Simulation summary

DFT (PBE) run on FeCoB in Pbcm finished: ΔE_f = -0.28 eV per atom
DFT (PBEsol) run on SnGeSi4 in P-1 finished: ΔE_f = 0.05 eV per atom
r2SCAN+D3(BJ)-ATM run on Al3AsP2 in Cmc21 finished: ΔE_f = -0.68 eV per atom
DFT-LDA run on monoclinic gallium(III) sulfide (remark: doubtful: it includes the strain energy of another functional's geometry) finished: ΔE_f = -0.73 eV per atom [experiment: formation enthalpy -122.8 kcal/mol (298 K)]